DFT results

1. Pd$_{2}$AgAl (space group #123), (001) surface: RPA, on RPBE's structures adsorption energy of OH in the RPA 0.45 eV, adsorption energy of O in the RPA 1.28 eV, adsorption energy of O less that of OH in the RPA 0.83 eV
2. HfRhCu2 (space group I4/mmm), (112) surface: RPA, on RPBE's structures adsorption energy of OH in the RPA -1.25 eV, adsorption energy of O in the RPA -0.97 eV, adsorption energy of O less that of OH in the RPA 0.28 eV
3. NiAuSb$_{2}$ (space group #164), (10-10) surface: RPA, on RPBE's structures adsorption energy of OH in the RPA 0.49 eV
4. CsCl-type NiAl, (110) surface: RPA, on RPBE's structures adsorption energy of OH in the RPA -0.58 eV
5. Rh2Pd3 (space group R-3m), (0001) surface: RPA, on RPBE's structures adsorption energy of OH in the RPA 0.65 eV
6. CoSn-type NiIn, (0001) surface: RPA, on RPBE's structures adsorption energy of OH in the RPA -0.25 eV
7. bunsenite (NiO), (100) surface, sites: 2: RPA, on RPBE's structures adsorption energy of OH in the RPA -0.20 eV
8. Cu$_{3}$SbSe$_{4}$ (space group #121), (112) surface, sites: 1: RPA, on RPBE's structures adsorption energy of OH in the RPA 0.69 eV, adsorption energy of OOH in the RPA 3.77 eV, adsorption energy of OH less that of OOH in the RPA -3.08 eV
9. η-phase (Nb$_{3}$Ni$_{2}$Si), (111) surface: RPA, on RPBE's structures adsorption energy of OH in the RPA -2.45 eV
10. CrB-type NbB (space group #63), (010) surface, sites: 1: RPA, on RPBE's structures adsorption energy of OH in the RPA -1.82 eV
11. ThRhAl (space group P-62m), (10-10) surface: RPA, on RPBE's structures adsorption energy of OH in the RPA -2.01 eV, adsorption energy of O in the RPA -2.92 eV, adsorption energy of O less that of OH in the RPA -0.91 eV
12. Ba$_{2}$SrPd (space group #71), (001) surface: RPA, on RPBE's structures adsorption energy of OH in the RPA -1.94 eV, adsorption energy of O in the RPA -2.57 eV, adsorption energy of O less that of OH in the RPA -0.63 eV
13. RhSn$_{2}$ (space group #140), (110) surface, sites: 1: RPA, on RPBE's structures adsorption energy of OH in the RPA 0.25 eV
14. Ti3CrCo2 (space group Cmmm), (010) surface, sites: 1: RPA, on RPBE's structures adsorption energy of OH in the RPA -1.99 eV